r2SCAN+U gives RbMnPO4 (#4) a stiffness coefficient c46 of -1.3 GPa.
r2SCAN predicts that Ba2PdPaO6 (P4/mmm) has a Pa 5f electron count per atom (filled states) of 1.6, a centroid of the occupied Pa 5f PDOS (EF = 0) of -3.77 eV, an O 2p electron count per atom (filled states) of 4.8 and a centroid of the occupied O 2p PDOS (EF = 0) of -3.62 eV.
r2SCAN predicts that ZrNbGa6 (#123) has a 450 nm reflectance of 57 %, a 550 nm reflectance of 54 %, a 633 nm reflectance of 51 % and a 650 nm reflectance of 51 %.
HSE06 gives BaAt3 (P21/m) a calculated Eg of 0.00 eV.